With r²SCAN+U, we obtain for CuZnPu2O8 (Cmmm) a mean Bader basin volume (Cu) of 9.3 Å³, a mean Bader basin volume (Zn) of 9.2 Å³, a mean Bader basin volume (Pu) of 14.1 Å³ and a mean Bader basin volume (O) of 12.5 Å³. With r2SCAN meta-GGA, we obtain for Y4GeAs3 (Pm-3m) a mean Bader basin volume (Y) of 15.9 Å³, a mean Bader basin volume (Ge) of 33.8 Å³ and a mean Bader basin volume (As) of 33.8 Å³. Calculations on YRh4Al3 (R-3m) with r2SCAN meta-GGA yield a mean Bader basin volume (Y) of 12.8 Å³, a mean Bader basin volume (Rh) of 21.9 Å³ and a mean Bader basin volume (Al) of 6.4 Å³. Calculations on BaCu2Ge (Pmmn) with r2SCAN meta-GGA yield a mean Bader basin volume (Ba) of 28.8 Å³, a mean Bader basin volume (Cu) of 16.7 Å³ and a mean Bader basin volume (Ge) of 24.9 Å³. Calculations on Mn5Sn7 (I4mm) with r2SCAN meta-GGA yield a mean Bader basin volume (Mn) of 14.3 Å³ and a mean Bader basin volume (Sn) of 26.2 Å³. With r2SCAN meta-GGA, we obtain for Y6SbP4 (Cmcm) a mean Bader basin volume (Y) of 17.2 Å³, a mean Bader basin volume (Sb) of 45.0 Å³ and a mean Bader basin volume (P) of 31.4 Å³. With r2SCAN meta-GGA, we obtain for Y3Fe6Co2Ni (R-3m) a mean Bader basin volume (Y) of 15.0 Å³, a mean Bader basin volume (Fe) of 15.6 Å³, a mean Bader basin volume (Co) of 14.9 Å³ and a mean Bader basin volume (Ni) of 17.6 Å³. Calculations on Ag5SiO4 (Pnnm) with r2SCAN meta-GGA yield a mean Bader basin volume (Ag) of 17.6 Å³, a mean Bader basin volume (Si) of 2.8 Å³ and a mean Bader basin volume (O) of 12.7 Å³. Calculations on Cs3Mo6O2(PO4)2(P2O7)4 (P-1) with r²SCAN+U yield a mean Bader basin volume (Cs) of 36.7 Å³, a mean Bader basin volume (Mo) of 11.0 Å³, a mean Bader basin volume (P) of 2.8 Å³ and a mean Bader basin volume (O) of 16.1 Å³. Calculations on TeSe (Fddd) with r²SCAN+rVV10 yield a mean Bader basin volume (Te) of 40.7 Å³ and a mean Bader basin volume (Se) of 36.5 Å³. With r²SCAN+rVV10, we obtain for CsAgLaBr6 (C2) a mean Bader basin volume (Cs) of 39.9 Å³, a mean Bader basin volume (Ag) of 18.7 Å³, a mean Bader basin volume (La) of 22.3 Å³ and a mean Bader basin volume (Br) of 40.5 Å³. With r2SCAN meta-GGA, we obtain for Fr2OsO2F4 (C2/m) a mean Bader basin volume (Fr) of 37.5 Å³, a mean Bader basin volume (Os) of 10.4 Å³, a mean Bader basin volume (O) of 16.6 Å³ and a mean Bader basin volume (F) of 15.3 Å³.